[r²SCAN] Mo4RuAl6B4 [Immm]: crystallographic density D_x = 6.37 g/cm^3, energy relative to the most stable decomposition products = 5 meV atom⁻¹, cohesive energy = 5.54 eV per atom, D(E_F) = 0.19 per eV per atom
[HSE] Li2CaTiO4 [I-42m, no. 121]: calculated bandgap energy = 6.25 eV